tetragonal AgInSe2, phosphorus substitutional on indium, 1/10 substitution by DFT-HSE06 -> substitutional energy 3.2 eV
monoclinic SrTiF5 (No. 15), lead substitutional on titanium, 1/4 substitution by DFT-PBEsol -> substitutional energy 2.4 eV
tetragonal Y4Rh3Pt (No. 123), aluminum substitutional on platinum, 1/4 substitution by DFT-HSE06 (remark: doubtful: it includes the strain energy of another functional's geometry) -> substitutional energy 2.1 eV
monoclinic RbTlCdSe2 (No. 12), arsenic substitutional on selenium (3-fold site), 1/12 substitution by r2SCAN+D4 (remark: doubtful: it includes the strain energy of another functional's geometry) -> substitutional energy 2.1 eV
Re3As7 (Im-3m), Sb substituting for As (next to 1 As and 3 Re), 1 in 28 by PET-OMat-S (machine-learned potential) -> substitutional energy 0.5 eV
C15 TaV2 (Fd-3m), Zr substituting for Ta, 1 in 8 by DFT-PBEsol -> substitutional energy 0.6 eV
monoclinic Ti2Sn2S5Se3 (No. 8), phosphorus substitutional on sulfur (site 3 of 4), 1/10 substitution by PET-OMat-S (machine-learned potential) -> substitutional energy 1.8 eV
tetragonal Hf2ZrTiN4 (No. 123), niobium substitutional on zirconium, 1/4 substitution by DFT-PBEsol -> substitutional energy 1.3 eV
CsCl-type VRu, antimony substitutional on ruthenium, 1/16 substitution by optB88-vdW (remark: doubtful: it includes the strain energy of another functional's geometry) -> substitutional energy 2.1 eV
Ba2BiNbO6 (C2/m), Sn substituting for Bi, 1 in 4 by mBEEF (remark: doubtful: it includes the strain energy of another functional's geometry) -> substitutional energy 0.0 eV
Li2PbF6 (R3), Ni substituting for Li (site 1 of 2), 1 in 8 by r2SCAN+rVV10 -> substitutional energy 2.7 eV
monoclinic Pb3Sn2S3Te2 (No. 8), selenium substitutional on sulfur (next to 5 Pb and 1 Sn), 1/9 substitution by optPBE-vdW (remark: doubtful: it includes the strain energy of another functional's geometry) -> substitutional energy 0.2 eV
rhombohedral Zr2PS2 (No. 166), nitrogen substitutional on sulfur, 1/14 substitution by r2SCAN+SOC (remark: doubtful: it includes the strain energy of another functional's geometry) -> substitutional energy 0.7 eV
trigonal Ge4Si5C3 (No. 156), bismuth substitutional on germanium (site 1 of 4), 1/12 substitution by r2SCAN+SOC (remark: doubtful: it includes the strain energy of another functional's geometry) -> substitutional energy 1.0 eV
tetragonal Nb4O5 (No. 137), ruthenium substitutional on niobium, 1/16 substitution by OFR2 (remark: doubtful: it includes the strain energy of another functional's geometry) -> substitutional energy 3.4 eV
rhombohedral ZnSb2Te (No. 160), bromine substitutional on tellurium, 1/7 substitution by r2SCAN+D4 -> substitutional energy -0.3 eV
Y2Mn3FeSi4 (P-4m2), Ni substituting for Fe, 1 in 4 by DFT-PBEsol -> substitutional energy -0.3 eV
A15 Cr3Ir, tungsten substitutional on iridium, 1/8 substitution by MACE-MPA-0 (machine-learned potential) -> substitutional energy 1.2 eV
tetragonal HgZnSn2Sb4 (No. 82), indium substitutional on tin (site 2 of 2), 1/8 substitution by DFT-PBEsol -> substitutional energy -0.1 eV
trigonal CoCu3Al6 (No. 156), silicon substitutional on aluminum (site 6 of 6), 1/18 substitution by DFT-PBEsol -> substitutional energy 0.7 eV
cubic Bi2Pd (No. 205), lead substitutional on bismuth, 1/16 substitution by rev-vdW-DF2 (remark: doubtful: it includes the strain energy of another functional's geometry) -> substitutional energy 0.2 eV
delafossite YCuO2 (No. 166), rhodium substitutional on copper, 1/7 substitution by DFT-r2SCAN -> substitutional energy 1.9 eV
β′-MoO3 (P21/c), Au substituting for Mo (6-fold site), 1 in 8 by WC (remark: doubtful: it includes the strain energy of another functional's geometry) -> substitutional energy 11.7 eV
orthorhombic MnSe (No. 38), antimony substitutional on selenium (5-fold site), 1/12 substitution by DFT (LDA) (remark: doubtful: it includes the strain energy of another functional's geometry) -> substitutional energy 1.9 eV
monoclinic BaI2O6 (No. 15), sulfur substitutional on oxygen (site 3 of 3), 1/24 substitution by DFT-PBEsol -> substitutional energy 2.7 eV
ScNbPd14 (P4/mmm), Pt substituting for Pd (site 2 of 5), 1 in 28 by DFT-PBEsol -> substitutional energy 0.0 eV
c-Hf3N4, lithium substitutional on hafnium, 1/12 substitution by DFT-r2SCAN -> substitutional energy 6.4 eV
tetragonal Pt3Al (No. 127), magnesium substitutional on aluminum, 1/8 substitution by r2SCAN+SOC (remark: doubtful: it includes the strain energy of another functional's geometry) -> substitutional energy 0.6 eV
VW (Pm-3m), Zr substituting for V, 1 in 16 by DFT-HSE06 -> substitutional energy 1.9 eV
Al7P2AsSb4 (R3m), Sn substituting for Sb (site 1 of 4), 1 in 16 by DFT (LDA) (remark: doubtful: it includes the strain energy of another functional's geometry) -> substitutional energy 1.0 eV
cubic SrCa3Mg (No. 221), zinc substitutional on magnesium, 1/6 substitution by DFT-r2SCAN -> substitutional energy -0.1 eV
Sn4Sb3Te (Cmmm), I substituting for Te, 1 in 4 by DFT-HSE06 -> substitutional energy 0.0 eV